Calculated properties

Calculations on the etch step (*O)2SiF2 + HCl(g) → (*O)SiClF2 + *OH (HCl breaking the Si-O back bond; once the site has reacted with 1 HF) on α-quartz SiO2(10-10) with 7.6 vicinal silanols per 100 Å² (1.31 nm² slab model) with HSE06-D3(BJ)//r²SCAN+rVV10 (remark: not checked against measurements) yield an E_ads of the reactant (negative if bound) of -0.37 eV, a reaction energy ΔE_r (product relative to isolated reactants) of 0.35 eV and a reaction energy E_rxn of product formation at the best site located, referenced to infinitely separated reactants of -0.01 eV.
Calculations on the etch step (*N)SiF3 + PF3(g) → *N(PF2) + SiF4(g) (PF3 breaking the last Si-N back bond; once the site has reacted with 2 HF) on β-Si3N4(0001) surface with 6.0 NH2 groups and 6.0 NH groups per nm² (1.50 nm² slab model) with HSE06-D3(BJ)//r²SCAN+rVV10 with a ωB97M-V cluster correction (remark: not checked against measurements) yield an E_ads of the reactant (negative if bound) of -0.34 eV, a ΣE(isolated products) − ΣE(isolated reactants) of 0.11 eV and a ΔE_rxn from isolated reactants to adsorbed products (before desorption) of -0.15 eV.
With ωB97M-V//r²SCAN+rVV10 with a CCSD(T) cluster correction, we obtain for the reaction Ge2H6(g) + Cl* → GeH3* + GeH3Cl(g) (exchange with a surface group; the two bonds swap partners) at a surface Sn atom next to Ge on Cl-covered Ge(001)-2×1 (2.56 nm² cell) (remark: not checked against measurements) a reactant adsorption energy (negative if bound) of -0.42 eV.
Calculations on the reaction BCl3(g) → BCl2* + Cl* (dissociative adsorption) at two bonded surface atoms (bare Ge and bare Ge) on otherwise H-covered Ge(110) (1.36 nm² cell) with r²SCAN+rVV10 (remark: not checked against measurements) yield a reactant adsorption energy (negative if bound) of -0.35 eV and a ΔE_rxn from the separated reactants to the product of -1.48 eV.
With HSE06-D3(BJ)//r²SCAN+rVV10, we obtain for the etch step Br2(g) → Br (on 1 In and 1 Zn) + Br (on 1 O) (Br2 breaking its Br-Br bond) on bare amorphous InGaZnO4 (1.16 nm² cell) (remark: not checked against measurements; one patch of a glass that a learned potential made) an E_ads of the reactant (negative if bound) of -1.39 eV.
With rev-vdW-DF2//r²SCAN+rVV10, we obtain for the reaction O-H* + TiCp(NMe2)3 → O-Ti(C5H5)(NMe2)2* + HNMe2 (first ligand exchange) on hydroxylated α-Al2O3(0001) slab carrying 15.3 bridging OH groups per square nanometre (lateral cell size 1.37 nm²) (remark: not checked against measurements) an E_ads before reaction (negative = bound) of -0.89 eV, a ΔE_rxn (separated reactants → separated products, best site found) of -0.29 eV and an E(adsorbed products before desorption) − E(separated reactants) of 0.47 eV.
With rev-vdW-DF2//r²SCAN+rVV10, we obtain for the reaction NH3(g) + Cl* → NH2* + HCl(g) (exchange with a surface group; the molecule's H atom bonds to the surface group's Cl atom, and the rest of the molecule stays on the surface) at a surface Al atom on (11-20) face of AlN, otherwise bare (H* on a neighboring N, 1.07 nm² periodic cell) (remark: not checked against measurements) an E_ads before reaction (negative = bound) of -1.73 eV and a final-state energy with the by-product desorbed, referenced to the isolated reactants of 0.85 eV.
With HSE06-D3(BJ)//r²SCAN+rVV10, we obtain for the ligand transfer F* + SnCl4 → Cl* + SnFCl3, which hands Cl to a top Hf atom (originally bonded to 5 F and 3 O) on fluorinated (-111) facet of m-HfO2 carrying 18.3 F per square nanometre (A = 1.31 nm² per surface cell) (remark: not checked against measurements; the starting site has a lower form; the surface is metastable, as it has a lower form) a reactant adsorption energy before reaction (negative means binding) of -0.69 eV, an energy change of reaction, separated reactants to products after desorption of 0.71 eV, an energy of reaction from the isolated reactants to the adsorbed products, without desorption of -0.64 eV and a product desorption energy of 1.34 eV.
With r²SCAN+rVV10, we obtain for the reaction Si-H* + B(OiPr)3 → Si-B(OiPr)2* + iPrOH (ligand exchange on a hydrogen-ended surface) on Si(100)-(2×1), with one H on each dimer atom (1.18 nm² cell) (remark: not checked against measurements) an E_ads before reaction (negative = bound) of -0.58 eV, a final-state energy with the by-product desorbed, referenced to the isolated reactants of 1.06 eV, a ΔE_rxn (separated reactants → separated products, best site found) of 1.00 eV, an E(adsorbed products before desorption) − E(separated reactants) of 0.81 eV and a desorption energy of the gas-phase product of 0.25 eV.
Calculations on the reaction SnH4(g) → SnH3* + H* (dissociative adsorption) at the two atoms of one dimer (bare Ge and bare Ge) on clean Si(001)-2×1 (2.36 nm² cell) with rev-vdW-DF2//r²SCAN+rVV10 (remark: not checked against measurements) yield a reactant adsorption energy (negative if bound) of -0.64 eV.
With HSE06-D3(BJ)//r²SCAN+rVV10, we obtain for the ligand transfer F* + Hacac → acac* + HF, which hands acac to the added Hf atom (originally bonded to 6 F) on HfF4(100) plus one HfF4 unit (A = 1.52 nm² per surface cell) (remark: not checked against measurements) a reactant adsorption energy before reaction (negative means binding) of -1.88 eV, an energy change of reaction, separated reactants to products after desorption of -0.88 eV, an energy of reaction from the isolated reactants to the adsorbed products, without desorption of -1.27 eV, a product desorption energy of 0.39 eV and an E_rxn for the most stable form of the surface found, isolated reactants to isolated products of -1.12 eV.
With r²SCAN+rVV10, we obtain for the reaction N2H4(g) → N2H3* + H* (dissociative adsorption; N2H3 goes to the Ga atom and H to the N atom) at two top atoms that face each other across a trough (bare Ga and bare N) on GaN(10-10) clean surface (lateral cell area of 1.32 nm²) (remark: not checked against measurements) a reactant adsorption energy (negative if bound) of -2.18 eV and a ΔE_rxn from the separated reactants to the product of -2.64 eV.
With RPBE//r²SCAN+rVV10, we obtain for the reaction O-H* + SiH3(NiPr2) → O-SiH3* + HNiPr2 (first ligand exchange) on hydroxylated bixbyite In2O3(111) with 3.4 bridging OH/nm² (lateral cell area of 1.78 nm²) (remark: not checked against measurements) a reactant adsorption energy (negative if bound) of 0.71 eV, an energy change on going from the separated reactants to the separated products of 0.14 eV, a reaction energy ΔE, separated reactants → separated products, at the most favorable site found of -0.66 eV, an energy of reaction from isolated reactants to adsorbed products, before any product desorbs of 0.21 eV and a desorption energy of the gaseous product of -0.07 eV.
Calculations on the ligand transfer F* + BBr3 → Br* + BFBr2, which hands Br to a top Zr atom (originally bonded to 5 F and 3 O) on fluorinated (-111) facet of m-ZrO2 carrying 18.0 F per square nanometre (A = 1.33 nm² per surface cell) with r²SCAN+rVV10 (remark: not checked against measurements; the starting site has a lower form; the surface is metastable, as it has a lower form) yield a reactant adsorption energy before reaction (negative means binding) of -0.48 eV, an energy change of reaction, separated reactants to products after desorption of -0.27 eV and an energy of reaction from the isolated reactants to the adsorbed products, without desorption of -0.16 eV.
Calculations on the reaction GaCl3(g) → GaCl2* + Cl* (dissociative adsorption; GaCl2 goes to the As atom and Cl to the Ga atom) at the two atoms of one dimer (bare Ga and bare As) on clean (001) surface of GaAs in the c(4×4)α reconstruction (central member of a block of dimers, supercell area 1.28 nm²) with r²SCAN+rVV10 (remark: not checked against measurements) yield a reactant adsorption energy (negative if bound) of -1.41 eV and a ΔE_rxn from the separated reactants to the product of -1.09 eV.
Calculations on the reaction AsH3(g) + Cl* → AsH2* + HCl(g) (exchange with a surface group; the molecule's H atom bonds to the surface group's Cl atom, and the rest of the molecule stays on the surface) at a surface In atom on otherwise uncovered (110) surface of InSb (next to an H-covered Sb atom, in-plane cell area 1.80 nm²) with ωB97M-V//r²SCAN+rVV10 (remark: not checked against measurements) yield a reactant adsorption energy (negative if bound) of -0.72 eV, an energy change on going from the separated reactants to the separated products of 0.53 eV, an energy of reaction from isolated reactants to adsorbed products, before any product desorbs of 0.32 eV and a desorption energy of the gaseous product of 0.21 eV.